Computed values

low-density a-InGaZnO4 model with ρ = 4.75 g·cm⁻³, Zn atom (bonded to 3 O; to 4 O without the defect; 2.24 Å from the defect) at an O vacancy (charge 0; the missing O was bonded to 1 In, 1 Ga and 1 Zn; nearest metals Ga at 1.5 Å, In at 1.9 Å, Zn at 2.2 Å, Ga at 3.3 Å and Ga at 3.4 Å) by LAK on r2SCAN geometries (remark: such values missed their lab check; a learned potential made the glass) => ⁶⁷Zn quadrupolar coupling constant C_Q 50.8 MHz